Calculated properties

amorphous InGaZnO4 quenched at 270 K/ps, In atom (with a share of the trapped electrons; neighbours O at 2.09, 2.22, 2.27, 2.39 and 2.43 Å; nearest metal In at 2.84 Å; 3.17 Å from the defect) at interstitial H (charge -1; as a hydroxyl; nearest metals Ga at 2.3 Å, Ga at 2.3 Å, Zn at 2.4 Å, Zn at 2.5 Å and In at 3.2 Å) / HSE06 ΔSCF on r2SCAN geometries (remark: not checked against measurements; a learned potential made the glass; metals trap two of the electrons, and in HSE06 such forms are almost never as stable as charge +1; includes a lasting rearrangement of the glass; without the cell's charged background, about 0.2 eV higher per unit of positive charge) / indium 3d core-level binding energy minus its mean value in the film without defects: -0.31 eV